| compound | case | method | remark | log10 of the reactive sticking coefficient at 300 °C, neglecting site blocking by the layer |
|---|---|---|---|---|
| dissociation of adsorbed HCHO into adsorbed HCO and H on Br-precovered Mo(110) (6.2 Br atoms per nm²) | A = 1.12 nm² | harmonic transition-state theory on optB88-vdW//rev-vdW-DF2 | the same calculation in rev-vdW-DF2 missed its lab check on clean surfaces' barriers; any barrier to entering the layer is left out | 0.0 |